{"compound": "Co2CuSn2", "space_group": "Pmma", "method": "LDA", "net moment [μB/atom]": 0.00}
{"compound": "Li2NbTe4V", "space_group": "P-6m2", "method": "PET-OMat-S (machine-learned potential)", "elastic constant C44 [GPa]": 40.23, "Poisson's ratio (Hill average)": 0.194, "longitudinal speed of sound in a polycrystal [km/s]": 3.757, "transverse speed of sound in a polycrystal [km/s]": 2.315, "elastic Debye temperature [K]": 268.9}